Simulation summary

ZrAl2SrO6 [P4/mmm]; PBEsol; ρ: 5.465 g/cm3; mean nearest-neighbour (NN) spacing: 1.979 angstrom; lattice parameter along the a axis: 3.679 angstrom; unit-cell edge length c: 7.380 angstrom; average distance from the Zr site to its 12 nearest neighbors: 2.497 angstrom
Y2GaSn2As [Amm2]; PBE; ρ: 6.402 g/cm3; mean nearest-neighbour (NN) spacing: 2.978 angstrom; lattice parameter along the a axis: 6.167 angstrom; b: 4.415 angstrom; unit-cell edge length c: 10.67 angstrom; average distance from the As site to its 9 nearest neighbors: 3.128 angstrom
GeSnSe4 [Imma]; r²SCAN; ρ: 5.553 g/cm3; mean nearest-neighbour (NN) spacing: 2.607 angstrom; lattice parameter along the a axis: 7.371 angstrom; b: 7.728 angstrom; unit-cell edge length c: 10.65 angstrom; average distance from the Ge site to its 6 nearest neighbors: 2.587 angstrom
Zn4Se3S [P-43m]; PBEsol; ρ: 5.113 g/cm3; mean nearest-neighbour (NN) spacing: 2.377 angstrom; lattice parameter along the a axis: 5.564 angstrom; average distance from the Zn site to its 4 nearest neighbors: 2.410 angstrom
beta-quartz SiO2; PBEsol; ρ: 2.404 g/cm3; mean nearest-neighbour (NN) spacing: 1.617 angstrom; lattice parameter along the a axis: 5.083 angstrom; unit-cell edge length c: 5.563 angstrom; shortest interatomic distance involving Si: 1.617 angstrom [experiment: density 2.533 g/cm³ (β-quartz, high-temperature phase), a = 4.997, c = 5.458 Å (β-quartz, high-temperature phase, listed with 575 C)]
ZrPbO3 [P4mm]; rev-vdW-DF2; ρ: 7.846 g/cm3; mean nearest-neighbour (NN) spacing: 2.150 angstrom; lattice parameter along the a axis: 4.146 angstrom; unit-cell edge length c: 4.266 angstrom; mean first-shell distance ⟨R⟩ for the Zr site: 1.988 angstrom [experiment: ZrPbO3 (Pbam): density 8.3 g/cm³]
W4STe7 [P3m1]; rev-vdW-DF2; ρ: 9.420 g/cm3; mean nearest-neighbour (NN) spacing: 2.687 angstrom; lattice parameter along the a axis: 3.486 angstrom; average distance from the W site to its 6 nearest neighbors: 2.699 angstrom
SnO2 [P2_1]; PBEsol; ρ: 3.838 g/cm3; mean nearest-neighbour (NN) spacing: 1.940 angstrom; lattice parameter along the a axis: 5.404 angstrom; b: 9.525 angstrom; unit-cell edge length c: 5.734 angstrom; conventional unit cell angle β: 117.9 ° [experiment: SnO2 (tetragonal, P42/mnm): density 6.85 g/cm³ (298 K)]
SnHfSr2O6 [Fm-3m]; PBE (remark: doubtful); ρ: 6.717 g/cm3; lattice parameter along the a axis: 8.253 angstrom; average distance from the Hf site to its 6 nearest neighbors: 2.071 angstrom
PbIn3Ag3Sb [Pm]; r²SCAN; ρ: 8.422 g/cm3; mean nearest-neighbour (NN) spacing: 2.831 angstrom; lattice parameter along the a axis: 5.593 angstrom; b: 4.568 angstrom; unit-cell edge length c: 7.694 angstrom; conventional unit cell angle β: 90.13 °
Ni4Pd4Ge3Si5 [Pm]; PBEsol; ρ: 7.732 g/cm3; mean nearest-neighbour (NN) spacing: 2.344 angstrom; lattice parameter along the a axis: 5.899 angstrom; b: 3.386 angstrom; unit-cell edge length c: 10.96 angstrom; conventional unit cell angle β: 90.13 °
HfV3O8 [Pmm2]; PBE; ρ: 5.061 g/cm3; mean nearest-neighbour (NN) spacing: 1.869 angstrom; lattice parameter along the a axis: 3.827 angstrom; b: 6.108 angstrom; unit-cell edge length c: 6.447 angstrom; average distance from the V site to its 4 nearest neighbors: 1.892 angstrom